First-principles data

trigonal Ca4O9V2 [No. 165] | DFT (r2SCAN) | single-particle level of the hole polaron measured from the VBM 2.09 eV | EST (hole) 0.86 eV | energy level above the VBM of a hole self-trapped on O 2.09 eV
BaO4W-II | DFT (r2SCAN) | single-particle level of the hole polaron measured from the VBM 2.18 eV | EST (hole) 0.723 eV
cubic O3SrTi [No. 221] | DFT (r2SCAN) | single-particle level of the hole polaron measured from the VBM 0.88 eV | EST (hole) 0.154 eV
orthorhombic CsHoSe3Zn [No. 63] | DFT (r2SCAN) | single-particle level of the hole polaron measured from the VBM 0.84 eV | EST (hole) 0.007 eV
anatase-type O2Zr | DFT (r2SCAN) | single-particle level of the hole polaron measured from the VBM 1.86 eV | EST (hole) 0.668 eV
orthorhombic Bi2O6W [No. 41] | r2SCAN+rVV10 | single-particle level of the hole polaron measured from the VBM 1.07 eV | EST (hole) 0.355 eV
Te2SeO7 [Pmn21] | r2SCAN+rVV10 | single-particle level of the hole polaron measured from the VBM 1.50 eV | EST (hole) 0.43 eV
orthorhombic HfO3Sr [No. 62] | DFT (r2SCAN) | single-particle level of the hole polaron measured from the VBM 1.60 eV | EST (hole) 0.55 eV | energy level above the VBM of a hole self-trapped on O 1.60 eV
spinel GeMg2O4 | DFT (r2SCAN) | single-particle level of the hole polaron measured from the VBM 1.87 eV | EST (hole) 0.637 eV
rhombohedral BrF2Nd [No. 166] | r2SCAN+rVV10 | single-particle level of the hole polaron measured from the VBM 2.44 eV | EST (hole) 0.77 eV | hole polaron migration barrier 0.00 eV
GeSiS4 [I-4] | r2SCAN+rVV10 | single-particle level of the hole polaron measured from the VBM 0.48 eV | EST (hole) 0.03 eV
cubic MgN2O6 [No. 205] | DFT (r2SCAN) | single-particle level of the hole polaron measured from the VBM 2.07 eV | EST (hole) 0.971 eV